DFT results

r2SCAN ΔSCF predicts that a Ga atom (neighbours O at 1.87, 1.87 and 1.91 Å; H at 1.51 Å; nearest metal In at 2.96 Å; 1.51 Å from the defect) at an O vacancy holding one H (charge -1; as H on metal; the missing O was bonded to 2 In and 1 Ga; nearest metals Zn at 1.7 Å, In at 2.0 Å, In at 2.5 Å, Zn at 3.0 Å and Ga at 3.5 Å) in non-crystalline InGaZnO₄ formed by cooling at 270 kelvin per picosecond (remark: not checked against measurements; a learned potential made the glass; it may ionize in a larger cell; metals trap two of the electrons, and in HSE06 such forms are almost never as stable as charge +1; without the cell's charged background, about 0.2 eV higher per unit of positive charge) has a gallium 2p core-level binding energy minus its mean value in the film without defects of -0.16 eV.